Task: estimate the PBEsol on r²SCAN geometries result for Sn on Pd's site in amorphous Pd80Si20 (mean over sites) (remark: the same calculation in r2SCAN missed its lab check; a learned potential made the glass; some hops differ from the host atom's; sites were chosen for an easy hop of the host's atom).
Answer: Q − Q_self for the vacancy hop, with Pd as the self-diffusing atom (barrier difference less binding) -0.35 eV